ScZnAlO₄ (scandium zinc aluminum oxide) (space group R3m), (0001) in-plane biaxial strain of -0.75%; PET-OMat-S (machine-learned potential); V/N 11 Å3/atom
CNTaV (space group P3m1); GGA-PBE; V/N 10 Å3/atom
AgCuO (space group Cmme), +3.6% uniaxial strain along [001]; DFT-LDA (remark: doubtful: it relaxed to a cell whose proportions differ from the given one's by over 8%); V/N 14 Å3/atom
O₄SiSn (space group P2₁); rigid-ion Morse (force field) (remark: doubtful: it relaxed to a cell whose proportions differ from the given one's by over 8%); V/N 15 Å3/atom